r²SCAN with semicore states predicts that an O atom (bonded to 3 In and 1 Ga at 2.03 to 2.31 Å) in low-density a-InGaZnO<sub>4</sub> (ρ = 4.75 g/cm³) (quenched structure 7, no defects) (remark: such values missed their lab check; a learned potential made the glass) has a quadrupole coupling C_Q of ¹⁷O of -3.37 MHz.
harmonic transition-state theory on rev-vdW-DF2 predicts that the reaction CH<sub>4</sub>* → CH<sub>3</sub>* + H* on Rh(111) precovered with 6.0 CH<sub>3</sub> per nm² (slab area 1.01 × 10⁻¹⁴ cm² per cell) (remark: this method missed its lab check on clean surfaces' barriers; the search may have missed a lower arrangement of the layer) has a log10 of the forward rate constant in s⁻¹ (200 °C) of 3.1, a log10 of the forward rate constant in s⁻¹ (300 °C) of 4.3, a log10 of the forward rate constant in s⁻¹ (400 °C) of 5.2, a log10 of the backward rate constant in s⁻¹ (300 °C, per site at unit coverages) of 7.9 and a log10 of the reaction probability per collision from the gas (300 °C, if the layer doesn't block it) of -6.7.
LAK predicts that tetragonal Sn<sub>2</sub>Ni<sub>4</sub>Sr (#140) (geometry optimized at the r²SCAN level) has a ballistic conductance per area (across the (001) plane) of 0.609 ×10¹⁵ S/m², a ballistic conductance per area (across the (100) plane) of 0.403 ×10¹⁵ S/m², a ballistic conductance per area (across the (110) plane) of 0.399 ×10¹⁵ S/m², a ballistic conductance per area (across the (101) plane) of 0.563 ×10¹⁵ S/m² and a ballistic conductance per area (across the (111) plane) of 0.516 ×10¹⁵ S/m².
DD-PBE0 gives amorphous gallium zinc oxide (2:1 Ga:Zn) with one O replaced by N (O site, originally CN = 4 with r(O–Ga) = 1.85, 2.03 Å and r(O–Zn) = 2.12, 2.15 Å, E<sub>C</sub> − E<sub>F</sub> = 0, w.r.t. ½N<sub>2</sub> and ½O<sub>2</sub>) (remark: a learned potential made the glass; not checked against measurements, and a related check on crystals missed; one site in one model) a formation energy (charge -1) of 2.73 eV.
binary-encounter-Bethe (BEB) theory on Hartree-Fock orbitals with an ωB97M-V threshold gives gaseous GeMe2(OMe)2 (name: dimethoxydimethylgermane) (remark: not checked against measurements) a total electron-impact ionization cross section at 10 eV of 0.0212 Å², a total electron-impact ionization cross section at 12 eV of 0.308 Å², a total electron-impact ionization cross section at 15 eV of 1.43 Å², a total electron-impact ionization cross section at 20 eV of 4.94 Å², a total electron-impact ionization cross section at 30 eV of 10.6 Å² and a total electron-impact ionization cross section at 50 eV of 15.7 Å².
optB86b-vdW predicts that a stack of α-In2Se3 (fourfold side down), α-In2Se3 (fourfold side down) and α-In2Se3 (fourfold side up) (bottom to top) in AbBcA BcCaB CbAaC stacking (registry given bottom first, anions in caps) (remark: not checked against measurements) has a lattice constant (fixed at the lone layer's) of 4.047 Å.
rev-vdW-DF2//r²SCAN+rVV10 gives the reaction Br(g) → Br(surface) on Mo(110) + 3.6 Br/nm² (adsorbed on the bare surface) (periodic surface cell, 0.84 nm² in area) (remark: r2SCAN+rVV10 missed its lab check) a mean reaction energy (from zero up to this coverage) of -4.08 eV.
HSE06-D3(BJ)//r²SCAN+rVV10 gives the reaction Mg(C5H5)2(g) + H* → MgC5H5* + C5H6(g) (exchange with a surface group; the molecule's C atom bonds to the surface group's H atom, and the rest of the molecule stays on the surface) at a surface Ga atom on H-terminated Al<sub>0.25</sub>Ga<sub>0.75</sub>N(0001) (75% H coverage of the top-layer atoms, lateral cell area 1.04 nm²) (remark: not checked against measurements; one random arrangement of the alloy; other bonds change too) a reaction energy (from the separated reactants to the separated products) of 0.28 eV, a reaction energy (from the separated reactants to the adsorbed products, before desorption) of -0.57 eV and a desorption energy of the gaseous product of 0.85 eV.
r²SCAN+rVV10 on rev-vdW-DF2 geometries gives an ordered monolayer of the amine C18H39N (R-NH2 → RNH2*, R = octadecyl) on clean anatase TiO<sub>2</sub>(101) surface (5.17 molecules/nm², 2 per cell) (remark: this kind of calculation missed its lab check; such changes were mostly too negative) a change in work function on coating (the step in the vacuum level, with no band bending) of -2.92 eV.
transition-state theory on r²SCAN+rVV10 gives the reaction AlCl3 → AlCl2* + Cl* at a full inhibitor layer of (dimethylamino)trimethylsilane (bound by SiMe3(NMe2) → SiC5H14N* + ½ H2; 2.0 per nm²) on clean W(110) surface (at a gas pressure of 10 Pa, in a 1.48 nm² simulation cell) (remark: not checked against measurements; from a constrained structure, not a true saddle; other bonds change too; the inhibitors move aside, over an unknown barrier; the top may be a constrained point on the way into the layer; with estimated vibrations) a log10 of the net rate per site in s⁻¹, ignoring competing reactions (150 °C) of 3.4, a log10 of the net rate per site in s⁻¹, ignoring competing reactions (250 °C) of 4.2 and a log10 of the net rate per site in s⁻¹, ignoring competing reactions (350 °C) of 4.1.
ωB97M-V//ωB97X-D3(BJ) gives the abstraction reaction MoBr<sub>4</sub> + CH<sub>3</sub> → MoBr<sub>3</sub> + CH<sub>3</sub>Br in the gas phase a Eckart tunneling factor at the highest transition state (100 °C) of 1.1, a Eckart tunneling factor at the highest transition state (200 °C) of 1.1, a Eckart tunneling factor at the highest transition state (300 °C) of 1 and a Eckart tunneling factor at the highest transition state (400 °C) of 1.
rev-vdW-DF2 gives the reaction cyclo[CH2CH2CHCHCH]* → CpH* + H* on Si-terminated hexagonal MoSi2(10-11) a C-H distance in the transition state (breaking bond) of 1.53 Å, a magnitude of the transition state's imaginary frequency (rigid slab) of 1072 cm-1, a net Bader charge on the adsorbate in the transition state of -0.89 e and a zero-point correction to the forward barrier of -0.21 eV.
r²SCAN with HSE06 band edges gives a P interstitial in monoclinic B<sub>4</sub>C (#8) (under the most favourable growth conditions for the dopant, Δμ_P = -1.33 eV relative to the elemental phase) (remark: a lower state may be missing; not checked against measurements) a formation energy with Fermi level at valence band top (charge +2) of 6.19 eV, a formation energy with Fermi level at valence band top (charge 0) of 8.00 eV, a formation energy with Fermi level at valence band top (charge -1) of 10.09 eV, a formation energy with Fermi level at valence band top (charge -2) of 13.79 eV, a formation energy with Fermi level at valence band top (charge -3) of 17.21 eV and a formation energy with Fermi level in mid gap of 8.00 eV.
scalar-relativistic MP2 gives the isolated neutral Si–Ba diatomic system (lowest electronic state found, relative to the separated-atom limit) (remark: not checked against measurements) an interaction energy (2 Å apart) of 2.145 eV, an interaction energy (2.2 Å apart) of 0.300 eV and an interaction energy (2.4 Å apart) of -0.392 eV.
harmonic transition-state theory on r²SCAN+rVV10//rev-vdW-DF2 gives AlH<sub>2</sub>I* → AlHI* + H* on Al/Ir-terminated IrAl(110) (remark: the same calculation in rev-vdW-DF2 missed its lab check on barriers; a bond is so stretched that an adsorbate may be little more than its pieces) a log10 of the forward rate constant in s⁻¹ (200 °C) of 12.4, a log10 of the forward rate constant in s⁻¹ (300 °C) of 12.6, a log10 of the forward rate constant in s⁻¹ (400 °C) of 12.7 and a log10 of the backward rate constant in s⁻¹ (300 °C, per site at unit coverages) of 10.0.
HSE06 predicts that polar orthorhombic (Pca21) Hf<sub>0.5</sub>Zr<sub>0.5</sub>O<sub>2</sub> with C on 12.5% of the cation sites (cell and ions relaxed to zero stress, single Hf<sub>14</sub>Zr<sub>14</sub>C<sub>4</sub>O<sub>64</sub> SQS cell) (remark: not checked against measurements) has a mean optical permittivity of 4.24.